Formula	Space group	Case	Functional	Polar angle θ of the displacement relative to c (defect Mg) [deg]
wurtzite GaN	P63mc	In on Ga's site next to Mg on Ga's site, charge -1, Cs symmetry, local vibrational mode: the highest of 3, in a phonon gap	r2SCAN meta-GGA	89